compound	case	method	result
aqueous species Cd(NH₂OH)₂(H₂O)₅²⁺	distorted pentagonal bipyramidal, singlet, ligand bound by 1 O on N and 1 amine N, protonated at O on N and amine N; ligand, in any protonation state: hydroxylamine	ωB97M-V/SMD//B3LYP-D4 with no outer waters	intrinsic atomic orbital charge on Cd 1.57 e; mean intrinsic atomic orbital charge per NH2OH ligand 0.09 e; mean intrinsic atomic orbital charge per water ligand 0.05 e; intrinsic atomic orbital charge on the most positive H 0.433 e
aqueous [CdF(H₂O)₅]⁺ ion	singlet octahedral complex	ωB97M-V/SMD//B3LYP-D4 with no outer waters	intrinsic atomic orbital charge on Cd 1.60 e; intrinsic atomic orbital charge on the F ligand -0.89 e; mean intrinsic atomic orbital charge per water ligand 0.06 e; intrinsic atomic orbital charge on the most positive H 0.430 e